Computed values

Within LDA, the (110) surface of CuSnSb2 in I-42d (10.9 Å film) is found to have a mean density of states in a window of roughly ±0.2 eV centred on EF of 0.359 states/eV per atom.
A (100) thin film of Sc3SiN (thickness ≈ 9 Å, indices referred to the ordered cell) was studied in PBEsol, where its mean density of states in a window of roughly ±0.2 eV centred on EF equals 0.907 states/eV per atom.
The (10-10) surface of MgScGa in P63/mmc (8.2 Å film) was studied in PBEsol, where its mean density of states in a window of roughly ±0.2 eV centred on EF equals 1.059 states/eV per atom.
The (111) surface of L12 YPd3 in Pm-3m (7.0 Å film) was studied in MS1, where its mean density of states in a window of roughly ±0.2 eV centred on EF equals 0.541 states/eV per atom.
Within r²SCAN+SOC, Ag5Cu2 in I4/mmm is found to have a mean density of states in a window of roughly ±0.2 eV centred on EF of 0.266 states/eV per atom.
Within mBEEF, a (311) film of AuAl2 (about 13 Å thick, with Ga for the outermost Al) is found to have a mean density of states in a window of roughly ±0.2 eV centred on EF of 0.427 states/eV per atom.
The (101) surface of SrNi4Ga2 in I4/mcm (7.9 Å film) was studied in PBEsol, where its mean density of states in a window of roughly ±0.2 eV centred on EF equals 0.787 states/eV per atom.
Within r2SCAN, the (001) surface plane of YGe in I4_1/amd (5.3 Å thick) (remark: doubtful) is found to have a mean density of states in a window of roughly ±0.2 eV centred on EF of 0.677 states/eV per atom.
Within r2SCAN, the (10-10) surface of β-Nb2C in P-31m (20.2 Å film) is found to have a mean density of states in a window of roughly ±0.2 eV centred on EF of 0.478 states/eV per atom.
Sc5Bi in Cmmm was studied in HSE06, where its mean density of states in a window of roughly ±0.2 eV centred on EF equals 1.073 states/eV per atom.
A (010) thin film of PbO2 (ca. 15 Å thick, outermost oxygen exchanged for sulfur) was studied in PBEsol, where its mean density of states in a window of roughly ±0.2 eV centred on EF equals 0.125 states/eV per atom.
Within HSEsol, the (101) surface plane of RhAu4 in I4/m (10.2 Å thick) (remark: doubtful) is found to have a mean density of states in a window of roughly ±0.2 eV centred on EF of 0.398 states/eV per atom.
Within r²SCAN+SOC, the (110) surface plane of PtPdCu2 in Fm-3m (6.3 Å thick) (remark: doubtful) is found to have a mean density of states in a window of roughly ±0.2 eV centred on EF of 1.116 states/eV per atom.
The (110) surface plane of CsCl-type TmCd (5.2 Å thick) was studied in PBEsol, where its mean density of states in a window of roughly ±0.2 eV centred on EF equals 4.979 states/eV per atom, its spin polarisation of the electronic states near the Fermi level equals -86.08 % and its maximum local spin moment equals 1.194 Bohr magnetons.
Within r2SCAN, the (010) surface of Sr4Ca3Zn2 in C2/m (4.2 Å film) (remark: doubtful) is found to have a mean density of states in a window of roughly ±0.2 eV centred on EF of 1.038 states/eV per atom.
Within HSE12s, MoCu5 in P4/mmm is found to have a mean density of states in a window of roughly ±0.2 eV centred on EF of 0.423 states/eV per atom.
Within HISS, the (010) surface of Pd3Au4Cu in C2/m (10.0 Å film) (remark: doubtful) is found to have a mean density of states in a window of roughly ±0.2 eV centred on EF of 0.181 states/eV per atom.
The (11-20) surface plane of SrRhZnIn in R3m (4.4 Å thick) was studied in HSE06, where its mean density of states in a window of roughly ±0.2 eV centred on EF equals 0.503 states/eV per atom.
The (11-20) surface plane of YHfP2 in R-3m (3.8 Å thick) was studied in PBEsol (remark: doubtful), where its mean density of states in a window of roughly ±0.2 eV centred on EF equals 0.495 states/eV per atom.
The (100) surface plane of IrRhGe4 in I4_1/amd (8.3 Å thick) was studied in r²SCAN+SOC, where its mean density of states in a window of roughly ±0.2 eV centred on EF equals 0.491 states/eV per atom.
A (10-10) thin film of Pd2AuCuSn4 (slab thickness of about 11 Å) was studied in HSE06, where its mean density of states in a window of roughly ±0.2 eV centred on EF equals 0.414 states/eV per atom.
The (101) surface plane of Au5Ag4Ge in P4/mmm (11.4 Å thick) was studied in HSE06, where its mean density of states in a window of roughly ±0.2 eV centred on EF equals 0.251 states/eV per atom.
Within r2SCAN, a (11-20) thin film of Pt7Ni2 (film thickness ~7 Å, {211}-oriented with respect to the parent cubic axes) is found to have a mean density of states in a window of roughly ±0.2 eV centred on EF of 1.028 states/eV per atom, a spin polarisation of the electronic states near the Fermi level of -29.98 % and a maximum local spin moment of 1.262 Bohr magnetons.
Within r²SCAN+D4, the (311) surface plane of fluorite PaO2 (8.1 Å thick) is found to have a mean density of states in a window of roughly ±0.2 eV centred on EF of 1.201 states/eV per atom.